Calculations on Be-substituted Pbca ZrO2 (antipolar orthorhombic), Be/(all cations) = 3.12%, compensating O vacancy site fraction = 1.56% (0% biaxial strain relative to the polar phase's (001) plane, lowest-energy orientation for this phase, one Zr31BeO63 SQS cell) with GGA-PBEsol (remark: not checked against measurements) yield an energy above the polar Pca2_1 film of -10.2 meV per formula unit.
With r2SCAN+rVV10, we obtain for the band of the N-H stretch of weakly hydrogen-bonded NH bonded to three Ti (4 modes per cell) at the reacting site after the step N-H* + MoO2Cl2 → N-MoO2Cl* + HCl on TiN(111) terminated by a full monolayer of NH on the next-layer N sites (cell area 0.9 nm²) (remark: such values missed their lab check in r2SCAN+rVV10; an idealized termination; the product may have lower forms) an ω_harm (intensity-weighted mean) of 3466 cm⁻¹ and a ν̃_harm with H replaced by ²H of 2535 cm⁻¹.
Calculations on INT2 for Sn–O bond cleavage in Sn(OH)3-OSn(OH)3 (SnO2 cluster model) by aqueous HF2⁻ (2 further explicit waters, etchant at 1 mol/L, a path on which the metal first binds the new group; at this point: with the bond whole and a new group other than water on the metal) with B3LYP-D4/C-PCM yield a distance between the central Sn and the leaving O of 2.159 Å.
With transition-state theory on RPBE//r2SCAN+rVV10, we obtain for the reaction O-V(NEtMe)3* → O-V(NEtMe)(NMeCHMe)* + HNEtMe (hydrogen transfer between ligands; following O-H* + V(NEtMe)4 → O-V(NEtMe)3* + HNEtMe; the grafted V is bonded to one O of the surface) on α-cristobalite SiO2(101) with 4.9 single silanols per nm² (1.63 nm² cell) (remark: not checked against measurements) a base-10 logarithm of the barrier-crossing rate constant in s⁻¹ at 100 °C of -12.4, a base-10 logarithm of the barrier-crossing rate constant in s⁻¹ at 200 °C of -7.1, a base-10 logarithm of the barrier-crossing rate constant in s⁻¹ at 300 °C of -3.7 and a base-10 logarithm of the barrier-crossing rate constant in s⁻¹ at 400 °C of -1.3.
With HSE06+D3(BJ), we obtain for a vacant O site near the amorphous Al2O3/monolayer MoS2 interface (z = 6.2 Å into a-Al2O3 (z = 0 at interface 1), bonding neighbors: 3 Al) (remark: one site in one model; this method missed its lab check) an isotropic 27Al hyperfine splitting constant of the atom bearing the most spin density, in the +1 charge state of 564.0 MHz.
With HSE, we obtain for an interstitial Cu atom close to the interface between SiO2 and Si(001) (model no. 2) (2.7 Å into the Si from interface 1, bonded to 1 O + 6 Si at charge +1, bonded to 1 O + 1 Si at charge -1, Fermi level at the VBM of Si, against fcc Cu) (remark: one site in one model; a hybrid's energy for a metal is a doubtful reference; not checked against measurements) a formation energy for a defect charge of +1 of 0.77 eV and a formation energy for a defect charge of 0 of 1.87 eV.
With r2SCAN+rVV10, we obtain for a freestanding anatase (I41/amd) TiO2 (101) slab with 6 cation layers (p(2×1), clean surfaces, 1 Hf on Ti sites per 39 Å², dopants one cation layer below the surface) (remark: not checked against measurements) an average bond-vector change from doping in cation layer 1, counting from the doped side of 0.02 Å, an average bond-vector change from doping in cation layer 2, counting from the doped side of 0.08 Å, an average bond-vector change from doping in cation layer 3, counting from the doped side of 0.04 Å, an average bond-vector change from doping in cation layer 4, counting from the doped side of 0.02 Å, an average bond-vector change from doping in cation layer 5, counting from the doped side of 0.01 Å and an average bond-vector change from doping in cation layer 6, counting from the doped side of 0.00 Å.
With r²SCAN, we obtain for the nitrogen–silicon complex (N_i–Si_Ga) in gallium(III) nitride (GaN) (charge +1, Cs symmetry, local vibrational mode: the 3rd highest of 11, mainly a stretch of N-Si) a Δω_harm (²⁸Si→³⁰Si at defect Si) of -6.4 cm⁻¹ and an isotopic shift in harmonic frequency on replacing ¹⁴N with ¹⁵N at a site 1.76 Å from the defect's Si of -16.9 cm⁻¹.
Calculations on the transition state in the aqueous cleavage of the Ge-Si bond of GeH3-SiH3 (a cluster model of SiGe) by HF2⁻ with NH4⁺ (3 further explicit waters, etchant at 1 mol/L, its parts already together, direct path with no adduct; at this point: Ge-F forms, Ge-Si breaks and H transfer) with ωB97M-V/SMD//B3LYP-D4 yield a Wiberg index of the scissile Ge–Si bond to the leaving group of 0.21, an IAO-derived charge of the germanium center of 0.76 e, an IAO charge q(Si) of the leaving atom of -0.01 e and a forming-bond Ge–F Wiberg index of 0.47.
Calculations on the etch reaction ZrF4(s) + 4 Htfac(g) → Zr(tfac)4(g) + 4 HF(g) (tfac = trifluoroacetylacetonate) of bulk ZrF4 (space group C2/c) with HSE06-D3(BJ)//r2SCAN+rVV10 (remark: only r2SCAN+rVV10 has a lab check's verdict) yield an overall reaction energy, normalised to the number of atoms removed of 2.16 eV.
With r²SCAN, we obtain for Bi_Ta in a-Ru37Ta37N26 (avg. over sites) (remark: a learned potential made the glass) a Bi Bader charge of 0.19 e, an atoms-in-molecules (AIM) volume of Bi of 22.6 Å3, a μ(Bi) of 0 μ_B and a dNN of Bi of 2.54 Å.
Calculations on Pmc2₁ MgZnO2 with an Ge-for-Mg substitution level of 3.12% (6.6×10²⁰ cm⁻³) (ordered alloy supercell, periodic charge-neutral doping, pristine r2SCAN lattice constants, SOC not included) with TASK on r2SCAN geometries (remark: not checked against measurements) yield a calculated band center of the Ge s-derived in-gap state above the valence band edge of 1.61 eV, a calculated germanium s gap-level bottom, from the VBM of 1.57 eV, a calculated upper edge of the Ge s impurity band in the gap, above the VBM of 1.62 eV, an occupation of the in-gap Ge s state of 100 % and a Ge-atom weight of the Ge s gap level of 30 %.
With HSE, we obtain for an interstitial ruthenium atom (Ru_i) in corundum (aluminium oxide) (charge 0, spin 1, about S6 symmetry, nucleus: O with 4 Al at 1.86 to 1.98 Å, 4.68 Å from the atom with the most spin, mean of 6 alike) (remark: the ground state is unsure) a smallest-magnitude principal value of the ¹⁷O hyperfine tensor of -1.39 MHz, an intermediate-magnitude principal value of the ¹⁷O hyperfine tensor of -1.40 MHz, a principal component of A(¹⁷O) with the largest absolute value of -2.08 MHz and an A_iso^core(¹⁷O) of 0.08 MHz.
With r2SCAN with semicore states, we obtain for the amorphous phase of In-Ga-Zn-O with 1:3:2 cation stoichiometry (defectless) (remark: such values missed their lab check; a learned potential made the glass) a highest average absolute ⁶⁷Zn quadrupole coupling constant C_Q of 8 quenched models of 24.4 MHz, a 1σ variation of the mean ⁶⁷Zn C_Q magnitude across 8 quenched samples of 1.2 MHz, an average magnitude of the ⁷¹Ga quadrupole coupling constant C_Q, mean of 8 quenched samples of 17.5 MHz, an average magnitude of the ⁷¹Ga quadrupole coupling constant C_Q, minimum of 8 quenched samples of 15.6 MHz, an average magnitude of the ⁷¹Ga quadrupole coupling constant C_Q, maximum of 8 quenched samples of 19.6 MHz and a 1σ scatter of the mean quadrupole coupling constant magnitude C_Q of ⁷¹Ga over 8 quenched samples of 1.2 MHz.
With transition-state theory on RPBE with r2SCAN+rVV10's prefactor, we obtain for Co/Ag(100), single adatom at a close-packed step (remark: the same calculation in r2SCAN+rVV10 missed its lab check on barriers) a per-path rate constant for hopping along the foot of the step at 25 °C of 2.4e+06 s⁻¹, a per-path rate constant for hopping along the foot of the step at 100 °C of 4.3e+07 s⁻¹, a per-path rate constant for hopping along the foot of the step at 250 °C of 1.1e+09 s⁻¹ and a per-path rate constant for hopping along the foot of the step at 400 °C of 7e+09 s⁻¹.
With ωB97X-D3(BJ), we obtain for the protolysis reaction Sn(CH3)4(g) + CH3C(O)OH(g) → Sn(CH3C(O)O)(CH3)3(g) + CH4(g) a ΔrS(298 K, 1 bar) of -18.1 J/(mol K) and a reaction zero-point energy change ΔE_ZPE of -3.1 kJ/mol.
With B3LYP-D4/C-PCM with no outer waters, we obtain for Pt(SO4)(OH)(H2O)2⁻ (aq) (square planar, singlet, ligand bound by 1 sulfuryl O; ligand, in any protonation state: sulfate) a r(Pt–O_sulfuryl) of 2.020 Å, a Pt–OH bond length of 1.984 Å, a min. Pt–water bond length of 2.077 Å and a Pt–H2O bond length (max) of 2.106 Å.
Calculations on SiH3SiH2 adsorbed on Si-terminated IrSi(011) (axes b < a < c) precovered with 10.2 F per nm² (1.57 nm² cell) with rev-vdW-DF2 (remark: the surface itself rearranges; the layer rearranges into a lower form than its reference; an adsorbed state may be short-lived; the layer has a lower arrangement that the search missed; the search may have missed a lower arrangement of the layer; may include a further rebuilding of the surface) yield a net QTAIM charge on the adsorbate of 0.79 e, a work function change upon adsorption, ΔΦ of -0.47 eV and a highest harmonic vibrational frequency of the adsorbate of 2205 cm⁻¹.
With optB88-vdW//rev-vdW-DF2, we obtain for the reaction ZrHCp2Cl* + H* → ZrCp2Cl* + H2* on Al-terminated D023-ZrAl3(110) (remark: this method puts whole depositions too far uphill) a ΔE_rxn (species adsorbed separately) of 0.70 eV.
Calculations on a single additional S atom in nickel monosilicide (NiSi) (space group No. 62) (having replaced one Ni by kick-out, that Ni pushed off its site) with r²SCAN (remark: a host atom left its site as it relaxed; another form may be the real one; another form has nearly the same energy) yield a relaxation volume in a 192-site supercell of 20.1 Å3, a shortest defect–Ni distance of 2.21 Å and a net atomic charge of the S defect atom from Bader analysis of -1.38 e.
With r2SCAN with semicore states, we obtain for an O atom (bonded to 1 In and 3 Zn at 2.03 to 2.17 Å) in amorphous oxide of In and Zn in the atomic ratio 1:2 (sample 5, generated by quenching, no defect introduced) (remark: such values missed their lab check; a learned potential made the glass; the sign means little, as η is near 1) an electric quadrupole coupling constant C_Q of the O-17 nucleus of 3.22 MHz.
Calculations on C on Sb's site in BiSbTe3 (space group P2/m) (an ordered alloy) with r2SCAN+rVV10 with HSE06 band edges (remark: this method missed its lab check) yield a highest stable charge q of 1 e and a lowest stable defect charge state of -1 e.
Calculations on a substitutional mercury impurity at the gallium site (Hg_Ga) in β-gallia (space group No. 12) (S = 1/2 center of charge 0 and roughly C1 symmetry, on the Ga site coordinated by 6 O at 2.00 Å on average) with PBEsol on HSE06 geometries yield a total net spin on gallium atoms of 0.01 electrons, a total net spin on mercury atoms of 0.25 electrons and a total net spin on oxygen atoms of 0.74 electrons.
Calculations on migration of P atoms through the bulk copper lattice with RPBE (remark: the same calculation in r2SCAN missed its lab check) yield an activation energy of diffusion, Ea, with any defect formation energy included of 1.29 eV.
Calculations on an oxygen divacancy (V_O–V_O) in hafnium zirconate (HfZrO4) (space group No. 7) (on the O site with 2 Hf + 1 Zr neighbours at a mean 2.11 Å and the O site with 2 Hf + 2 Zr neighbours at a mean 2.19 Å, net spin 0 μB at charge -2 and 1 μB at charge -3) with HISS (remark: one charge is never the lowest (negative U); such values missed their lab check) yield an E(q = -2, Req of q = -3) − E(q = -2, Req of q = -2) of 0.90 eV, a HR factor, q = -2, starting at the q = -3 geometry of 24, an effective phonon energy ħΩ in charge state -2, along the -2/-3 configuration coordinate of 30 meV, an E(q = -3, Req of q = -2) − E(q = -3, Req of q = -3) of 0.73 eV, a HR factor, q = -3, starting at the q = -2 geometry of 18 and an effective phonon energy ħΩ in charge state -3, along the -2/-3 configuration coordinate of 30 meV.
With optB88-vdW//rev-vdW-DF2, we obtain for the reaction HfHCp(NH)Cl* → HfCp(NH)Cl* + H* on Hf/N-terminated HfN(100) (remark: this method puts whole depositions too far uphill) a ΔE_rxn (species adsorbed separately) of 0.45 eV.
Calculations on the O atom (of those within 4 Å) whose 1s level changes most at an O vacancy holding two H (charge 0) in In2O3 (amorphous) with HSE06 on r2SCAN geometries (remark: such values missed their lab check; a learned potential made the glass; some sites aren't minima in HSE06; some sites include a lasting rearrangement of the glass) yield a ¹⁷O C_Q magnitude (mean of 7 sites) of 3.47 MHz, a minimum magnitude of the ¹⁷O quadrupolar coupling constant C_Q over 7 sites of 1.71 MHz, a max abs(C_Q) of ¹⁷O over 7 sites of 5.79 MHz, a spread (1 s.d.) in the absolute value of the nuclear quadrupole coupling constant C_Q of ¹⁷O among 7 sites of 1.31 MHz, an average absolute quadrupolar coupling constant C_Q of O-17, 3 sites bonded to 3 In of 4.53 MHz and an average absolute quadrupolar coupling constant C_Q of O-17, 4 sites bonded to 4 In of 2.68 MHz.
Calculations on polar orthorhombic (Pca21) HfO2 with Al on 12.5% of the cation sites and Mo on 6.25% of the cation sites (stress-free, one quasi-random Hf26Al4Mo2O64 cell, single domain, axis 1 the long one and 3 along the polarization as counted from fluorite) with GGA-PBEsol (remark: not checked against measurements; uncertain, as one strain is very soft) yield a piezoelectric charge coefficient (d33) of -2.9 pm/V, a piezoelectric charge coefficient (d31) of -11.8 pm/V, a piezoelectric charge coefficient (d32) of -2.4 pm/V, a piezoelectric charge coefficient (d15) of -13.8 pm/V and a piezoelectric charge coefficient (d24) of 8.1 pm/V.
With r2SCAN+rVV10, we obtain for a surface Si atom (bonded to 4 Si; 2.1 Å below the adsorbate-free surface's top heavy atom; one of 2 alike) beside reacted HF (split into F (on Si) and H (on Si)) on (2×2) adatom and rest-atom reconstruction of bare Si(111) (θ = 0.65 nm⁻²) (remark: the real surface's full reconstruction is left out; other products may be lower) a min. Si-Si bond distance of 2.31 Å and a maximum bond distance r_max(Si–Si) of 2.40 Å.
Calculations on the reaction HCOOH* → CHOH* + O* on Ru(10-15) precovered with 5.9 C2H5 per nm² (1.35 nm² cell) with rev-vdW-DF2 (remark: not checked against measurements; the layer rearranges into a higher form than its reference, and a lower one may exist; the layer rearranges into a lower form than its reference; the layer has a lower arrangement that the search missed; the search may have missed a lower arrangement of the layer) yield a ΔE_rxn (species adsorbed separately) of -0.59 eV.
With ωB97M-V/SMD//B3LYP-D4, we obtain for the aqueous oxidation of the Si-Sb bond of SiH2(OH)-SbH2 (a cluster model of antimony-doped silicon) by peracetic acid with HF (3 additional explicit water molecules, 1 M preassociated etchant, single-step oxidation) (remark: this method missed its lab check) a ΔE_elec of the reactant complex vs. separated reactants of -35.5 kJ/mol, an electronic energy of the transition state relative to the separated reactants (Si-O forms, Sb-O forms, Si-Sb breaks, O-O breaks and 5 H transfers) of 22.4 kJ/mol and an electronic energy of the post-reactive complex measured from the reactants at infinite separation of -491.7 kJ/mol.
Calculations on the gas-phase ligand exchange Cu(acac)2 + SiH2I2 → Cu(acac)I + SiH2IOC(CH3)(CHC(CH3)(O)) (acac: acetylacetonate) with PW6B95-D3(BJ)//ωB97X-D3(BJ) (remark: not checked against measurements; part of the path wasn't followed, so the barrier may be higher) yield a transition-state enthalpy at 298 K (relative to the separated reactants, doublet path) of 21.1 kJ/mol.